Calculated properties

| Crystal | Space group | Case | Method | Mean nearest-neighbour (NN) spacing [Å] | Slab thickness d between the centres of the outermost atoms [Å] | Closest atom–atom distance [Å] |
|---|---|---|---|---|---|---|
| orthorhombic Rb2TlBr3 | Immm, no. 71 | (010) slab, 10.1 Å film | HSE | 3.395 | 6.851 | 3.307 |